r²SCAN gives ZnInAlS4 (I-4, #82) a calculated V(∂Eg^dir/∂V) of -2.74 eV and a bulk modulus −V(∂P/∂V) of 44.9 GPa.
r2SCAN+rVV10 predicts that C14H20CoCuN4O12 (P-1, #2) has a calculated V(∂Eg^dir/∂V) of 3.45 eV, a fractional change in magnetic moment per fractional change in volume of -0.02 and a bulk modulus −V(∂P/∂V) of 21.9 GPa.